First-principles data

bare Mo(110), band of the symmetric Mo-F stretch of F bonded to three Mo (one mode per cell) at the reacting site before the step F* + H* → HF (earlier: HF dissociates at a bond to H), 1.1 nm² cell
functional: r²SCAN+rVV10
Cartesian force constant between the bond's two atoms (along the bond): 5.8 eV/Å²

α-cristobalite SiO2(101) with 4.9 single silanols per nm², band of the O-H stretch of OH bonded to Si (one mode per cell) at the reacting site before the step Y-O-H* + HfCl4 → Y-O-HfCl3* + HCl (earlier: YCp3 binds at O-H and loses Cp as CpH, then H2O replaces the grafted group's Cp with OH, releasing CpH (twice)), 1.6 nm² cell
functional: r²SCAN+rVV10
remark: one OH had gained or lost an atom beforehand, which the equation doesn't show; noisy force constants
Cartesian force constant between the bond's two atoms (along the bond): 49.3 eV/Å²